Simulation summary

polar Pca2₁ Hf<sub>0.5</sub>Zr<sub>0.5</sub>O<sub>2</sub> with cation-site fractions of 6.25% Ga and 6.25% P, stress-free, one quasi-random Hf14Zr14Ga2P2O64 cell, single domain, axis 1 the long one and 3 along the polarization as counted from fluorite by r2SCAN+rVV10 => unrelaxed-ion elastic constant C33 426 GPa